Simulation summary

Task: estimate the rev-vdW-DF2 result for Sb substituting for Fe in FeI2 in P-3m1 (1 in 8).
Answer: a-axis length 4.028 Å, unit cell dimension c 6.660 Å, mean distance between the dopant and its 6 nearest neighbours 2.987 Å and change in average atomic volume 4.035 %

Task: estimate the TPSS result for the neutral point defect V_C in antiperovskite Y3TlC (40-atom supercell, referenced to the pure elements) (remark: doubtful: it includes the strain energy of another functional's geometry).
Answer: ΔEf 1.7 eV